Computed values

RPBE+D3 gives AgSn2 (space group P6/mmm) an electronic DOS in a window of about ±0.2 eV centered on the Fermi energy of 0.425 states/eV per atom. DFT (PBE) predicts that MnP-type CrP (space group Pnma) has an electronic DOS in a window of about ±0.2 eV centered on the Fermi energy of 0.812 states/eV per atom. DFT (PBEsol) predicts that SiGe15 (space group P3m1) (+2% biaxial strain in the (0001) plane) has a ⟨σ∥⟩ (tension positive) of 2.964 GPa. DFT (r2SCAN) gives Mg2ZnO3 (space group P3m1) (-2.4% biaxial strain in the (0001) plane) an a of 3.189 angstrom, a lattice constant c of 15.71 angstrom, a calculated density of 3.888 g/cm3, an avg. NN distance rNN of 1.952 angstrom, a min. Zn–1NN distance of 1.966 angstrom and a maximum first-shell Zn–neighbour separation r_max of 1.976 angstrom.